Calculated properties

DFT (r2SCAN) gives Mg5RuZn6 (Cmmm) a wavelength (dip in reflectance) of 490 nm and a reflectance (dip in reflectance) of 63 %. DFT (r2SCAN) predicts that NiAuBi (F-43m, No. 216) has a wavelength (dip in reflectance) of 740 nm and a reflectance (dip in reflectance) of 61 %. DFT (r2SCAN) predicts that Na2PdP (Cmcm, No. 63) has a wavelength (dip in reflectance) of 510 nm and a reflectance (dip in reflectance) of 23 %. DFT (r2SCAN) predicts that B82-Zr2Al has a wavelength (dip in reflectance) of 500 nm and a reflectance (dip in reflectance) of 47 %. DFT (r2SCAN) gives Li2PdAuCd4 (P4/mmm, No. 123) a wavelength (dip in reflectance) of 450 nm and a reflectance (dip in reflectance) of 41 %. DFT (r2SCAN) predicts that Ba4Pt3 (I-43d, No. 220) has a wavelength (dip in reflectance) of 610 nm and a reflectance (dip in reflectance) of 20 %. DFT (r2SCAN) gives Pd3Bi2S2 (I213, No. 199) a wavelength (dip in reflectance) of 500 nm and a reflectance (dip in reflectance) of 47 %. DFT (r2SCAN) gives Sc4Hf3ZrN8 (R-3m, No. 166) a wavelength (dip in reflectance) of 470 nm and a reflectance (dip in reflectance) of 1 %. DFT (r2SCAN) predicts that PrBe13 (Fm-3c, No. 226) has a wavelength (dip in reflectance) of 410 nm and a reflectance (dip in reflectance) of 42 %. DFT (r2SCAN) gives Sc2ZrGa3 (Cmmm, No. 65) a wavelength (dip in reflectance) of 440 nm and a reflectance (dip in reflectance) of 52 %. DFT (r2SCAN) predicts that Mg2Pd4InSb (R-3m, No. 166) has a wavelength (dip in reflectance) of 520 nm and a reflectance (dip in reflectance) of 29 %. DFT (r2SCAN) predicts that Sc5Mg2 (I4/mmm, No. 139) has a wavelength (dip in reflectance) of 450 nm and a reflectance (dip in reflectance) of 46 %. DFT (r2SCAN) gives full-Heusler Co2ZrGa a wavelength (dip in reflectance) of 610 nm and a reflectance (dip in reflectance) of 44 %. DFT (r2SCAN) predicts that CrCoGe (P63/mmc, No. 194) has a wavelength (dip in reflectance) of 390 nm and a reflectance (dip in reflectance) of 40 %. DFT (r2SCAN) gives Sc3Ni2In (P4/mmm, No. 123) a wavelength (dip in reflectance) of 600 nm and a reflectance (dip in reflectance) of 39 %. DFT (r2SCAN) predicts that Y4PdIn3 (P4/mmm, No. 123) has a wavelength (dip in reflectance) of 630 nm and a reflectance (dip in reflectance) of 51 %. DFT (r2SCAN) gives La2Cu3InAl4 (P-4m2, No. 115) a wavelength (dip in reflectance) of 700 nm and a reflectance (dip in reflectance) of 49 %. DFT (r2SCAN) gives HfTiZn2 (Fm-3m) a wavelength (dip in reflectance) of 480 nm and a reflectance (dip in reflectance) of 49 %. r²SCAN+rVV10 gives La2CoGaSb (P4/mmm) a wavelength (dip in reflectance) of 440 nm and a reflectance (dip in reflectance) of 46 %. DFT (r2SCAN) predicts that HfVN (P4/nmm, No. 129) has a wavelength (dip in reflectance) of 540 nm and a reflectance (dip in reflectance) of 40 %. r²SCAN+rVV10 gives AgTa4Te8 (R-3m, No. 166) a wavelength (dip in reflectance) of 460 nm and a reflectance (dip in reflectance) of 30 %. DFT (r2SCAN) gives BaIrIn6 (P4/mmm, No. 123) a wavelength (dip in reflectance) of 700 nm and a reflectance (dip in reflectance) of 49 %. DFT (r2SCAN) predicts that Y3CuAu2 (P-3m1, No. 164) has a wavelength (dip in reflectance) of 530 nm and a reflectance (dip in reflectance) of 30 %. DFT (r2SCAN) predicts that Hf2Rh4Pt2B (I4/mmm, No. 139) has a wavelength (dip in reflectance) of 580 nm and a reflectance (dip in reflectance) of 49 %. DFT (r2SCAN) predicts that LaPd2 (Cmcm, No. 63) has a wavelength (dip in reflectance) of 560 nm and a reflectance (dip in reflectance) of 44 %. DFT (r2SCAN) gives Pd4CuGaP (P4/mmm, No. 123) a wavelength (dip in reflectance) of 560 nm and a reflectance (dip in reflectance) of 55 %. DFT (r2SCAN) gives Y2NiRuZn (Imm2, No. 44) a wavelength (dip in reflectance) of 580 nm and a reflectance (dip in reflectance) of 49 %. r²SCAN+rVV10 predicts that stannite Cu2HgGeTe4 (I-42m) has a wavelength (dip in reflectance) of 550 nm and a reflectance (dip in reflectance) of 32 %. r²SCAN+rVV10 gives BaLa2Te3 (Immm) a wavelength (dip in reflectance) of 560 nm and a reflectance (dip in reflectance) of 9 %. DFT (r2SCAN) gives Y4PtAl (F-43m, No. 216) a wavelength (dip in reflectance) of 670 nm and a reflectance (dip in reflectance) of 50 %. DFT (r2SCAN) gives G-phase Ti6Ni16Ge7 a wavelength (dip in reflectance) of 470 nm and a reflectance (dip in reflectance) of 52 %. DFT (r2SCAN) predicts that YMgAlGe2 (P3m1, No. 156) has a wavelength (dip in reflectance) of 550 nm and a reflectance (dip in reflectance) of 44 %.